Computed values

monoclinic hafnium vanadium nitride (Hf3V4N7) (space group C2/m, #12), in the Hf3Nb4N7 lattice | hybrid DFT (HSE06) | calculated energy gap: 0.00 eV
Ni12AlAgCu2 (space group P-1), +3% biaxial strain in the (010) plane | hybrid DFT (HSE06) | calculated energy gap: 0.00 eV
hexagonal strontium palladium oxide (SrPdO3) (space group P6_3/mmc, #194) | hybrid DFT (HSE06) | calculated energy gap: 3.17 eV
monoclinic Ca2Au2Ga3Al intermetallic (space group Cm, #8), [100] axis strained by +3.6%, remaining dimensions unchanged | DFT (r2SCAN) | calculated energy gap: 0.00 eV
trigonal ZnCd3S3Te (space group P3m1, #156), under 1 GPa pressure | SG4 | calculated energy gap: 0.00 eV
tetragonal chromium cobalt germanide (CrCo2Ge) (space group P4/mmm, #123) | DFT (r2SCAN) | calculated energy gap: 0.00 eV
monoclinic NiPdRu2SiGe3 (space group Cm, #8) | DFT (r2SCAN) | calculated energy gap: 0.00 eV
Sc5PdIn4 (space group P4/mmm) | HISS | calculated energy gap: 0.00 eV